Calculated properties

O3 adsorbed on the Ru(0001) surface with 2.5 preadsorbed acetylacetonate ligands per nm² (1.59 nm² cell, acac: acetylacetonate) was studied in rev-vdW-DF2 (remark: includes a transfer of charge that depends on the cell, and is probably overstated; an adsorbed state may be short-lived; only a state on top of the layer, and a chemisorbed one may have been missed; it may split as it lands), where its longest O-O bond length within the adsorbate equals 1.35 Å.